* C11 Hf19 P5 S4 (space group P3m1): r²SCAN total magnetic moment per atom 0.00 μB/atom
* Cr3Ir2Au2 (space group P2/m): r²SCAN total magnetic moment per atom 0.00 μB/atom
* In2S3 (space group I41/amd): HSE total magnetic moment per atom 0.00 μB/atom
* Be1 Pd2 (space group I4/mmm): r²SCAN total magnetic moment per atom 0.00 μB/atom
* Mg1 Rh1 Tl1 (space group Pmma): r²SCAN total magnetic moment per atom 0.00 μB/atom
* Cu1 Lu1 S1 Se1 (space group P3m1): GGA-PBEsol total magnetic moment per atom 0.00 μB/atom
* As1 Ge2 Mg1 P3 Zn1 (space group P1): r2SCAN+rVV10 total magnetic moment per atom 0.00 μB/atom
* Al14 Sb17 (space group R3m): r2SCAN+rVV10 total magnetic moment per atom 0.00 μB/atom
* MnInCr4Se8 (space group F-43m): r²SCAN total magnetic moment per atom 1.28 μB/atom
* La3Si2 (space group R-3): r²SCAN (remark: the magnetic order is undecided) total magnetic moment per atom 0.45 μB/atom
* C7 Si2 Zr8 (space group R-3m): r²SCAN total magnetic moment per atom 0.00 μB/atom
* Ge1 Mg2 Ni3 (space group R-3m): r²SCAN total magnetic moment per atom 0.00 μB/atom
* B2 F8 Hg3 S2 (space group R-3m): HSE06+D3 total magnetic moment per atom 0.00 μB/atom
* lanthanum oxychloride (space group R-3m): r²SCAN total magnetic moment per atom 0.00 μB/atom
* Cs1 Cu1 Po3 Th1 (space group P2<sub>1</sub>/m): r2SCAN+rVV10 total magnetic moment per atom 0.00 μB/atom
* In1 S3 Sb1 (space group Pnma): HSE06+D3 total magnetic moment per atom 0.00 μB/atom
* In3 S6 Sb1 (space group P2<sub>1</sub>/m): HSEsol total magnetic moment per atom 0.00 μB/atom
* Al2 La1 O7 Sr2 (space group I4/mmm): r²SCAN (remark: the magnetic order is undecided) total magnetic moment per atom 0.08 μB/atom
* In3O4F (space group P-3): optB86b-vdW total magnetic moment per atom 0.00 μB/atom
* Zn2AsBr (space group I-42d): r2SCAN+rVV10 total magnetic moment per atom 0.00 μB/atom
* Mg1 N2 O1 Ti2 (space group P4/nmm): r²SCAN total magnetic moment per atom 0.00 μB/atom
* Al2 Li1 Mn1 (space group P4/mmm): r²SCAN total magnetic moment per atom 0.00 μB/atom
* Nb15O37 (space group C2/m): r²SCAN total magnetic moment per atom 0.00 μB/atom
* Ba1 Pd4 Tc26 Ti28 (space group P4/mmm): r²SCAN total magnetic moment per atom 0.00 μB/atom